Simulation summary

NbCu3Se3Te (space group R3m) by hybrid DFT (HSE06) -> calculated VBM–CBM gap 2.0 eV
ordered SnS0.2Se0.6Te0.2 (space group I4mm) by HSE03 (remark: doubtful: the gap is so narrow that the bands may be crossed or inverted) -> calculated Eg (direct) 0.184 eV
ordered Ca3Si0.5Ge0.5O (space group P4/mmm) by BEEF-vdW -> bulk elastic modulus 56 GPa
Ni9GeSb2 (space group P4/mmm) by DFT (LDA) -> N(E) within ~0.4 eV of EF 0.690 states/eV per atom